[DFT-PBEsol] spinel CoFe2O4 in Fd-3m, at 3 GPa: calculated band gap = 0.00 eV
[SOGGA] Pb4Ge7C5 in Pm: calculated band gap = 0.00 eV
[DFT-PBEsol] Cd2 K2 Pb1 Te4 in No. 12: calculated band gap = 1.02 eV
[DFT-PBEsol] cubic perovskite CsPbBr₃: calculated band gap = 1.44 eV
[hybrid DFT (HSE06)] Ba4 O12 Ru2 Ta1 Zr1 in No. 166, (0001) plane strained biaxially by +1%: calculated band gap = 0.00 eV
[DFT (r2SCAN)] niccolite (NiAs), (0001) plane strained biaxially by +0.75%: calculated band gap = 0.00 eV [experimental value: unstrained NiAs (niccolite, P63/mmc): band gap = 0 eV (metallic, no gap)]
[HSE12s] Mg1 Nd1 Ni2 P2 in No. 164: calculated band gap = 0.00 eV
[WC] Ge6 Ni7 Zr4 in No. 229: calculated band gap = 0.00 eV